DFT results

[RPBE+D4] C diffusion along the coherent interface of Cu(111) with two sheets of h-BN, matched at 1:1 surface cells, rotated by 0°, BN strained by 0.7% and 0.7% (remark: the same calculation in r2SCAN missed its lab check; an idealized interface): excess energy of C on a substitutional site over the most favorable C configuration there = 0.65 eV, energy penalty for interstitial occupancy by C relative to its most stable state there = 0.00 eV
[r2SCAN meta-GGA] carbon diffusion along the coincidence-site-lattice interface between iridium (111) and titanium-terminated TiN(111), 16:13 surface unit cells, twist angle 13.9°, in-plane strain in TiN of 0.8% and 0.8% (remark: this method missed its lab check; an idealized interface; metastable, as the host can rebuild around the defect): excess energy of C on a substitutional site over the most favorable C configuration there = 2.37 eV
[r2SCAN meta-GGA] C transport along the Σ9 (221) symmetric [1-10]-tilt grain boundary in face-centered cubic Ag (remark: this method missed its lab check): excess energy of C on a substitutional site over the most favorable C configuration there = 0.49 eV, energy penalty for interstitial occupancy by C relative to its most stable state there = 0.00 eV